Computed values

compound & case & method & remark & Gibbs energy of the fourth transition state relative to the separated reactants (Si-F breaks and 3 H transfers, 25 °C) [kJ/mol] & G_rel of the product complex (25 °C, reference: infinitely separated reactants) [kJ mol⁻¹] \\
\hline
aqueous-phase Si–F scission of SiF3-F by NH3 & 3 additional explicit water molecules, 1 M etchant, associative mechanism & ωB97M-V/C-PCM//B3LYP-D4 & this method missed its lab check & 16.9 & -7.2 \\